Simulation summary

crystal, system, functional, remark, result
TiCl2* + H* → TiCl* + HCl* on the Si-terminated C49-TiSi2(021) surface (lattice parameters a < c < b), -, rev-vdW-DF2, this method puts whole depositions too far uphill, reaction energy with each species adsorbed separately 1.34 eV
a-InGaZnO4 model prepared by cooling at 270 K/ps, "O atom (neighbours Zn at 1.91 Å (which has 4 O), Zn at 1.92 Å (4 O), Zn at 1.97 Å (4 O), Zn at 2.08 Å (4 O)), quenched, defect-free, sample ID 2, 1 eV broadening applied, energy calibrant: measured ZnO peak", r2SCAN with half a core hole, not checked against measurements; a learned potential made the glass, "peak absorption cross section at the oxygen K edge (1st peak out of 3) 1.45 Mb; O K-edge XANES peak height (absolute cross section, 2nd of 3 peaks) 0.95 Mb; peak absorption cross section σ_peak at the oxygen K edge (3rd peak out of 3) 0.60 Mb"